First-principles data

the Si vacancy on Si-terminated MnP-type IrSi(011) (ideal cut, lowest-energy termination) was studied in r²SCAN (remark: this method missed its lab check on pure metals' adatoms; the perfect crystal would probably distort at 0 K; a lower path may exist; the crystal distorts easily, so it may depend on the cell; may not be converged with the cell's size), where its activation energy of diffusion, formation plus migration (along [100], stoichiometric crystal at 300 °C) equals 3.75 eV.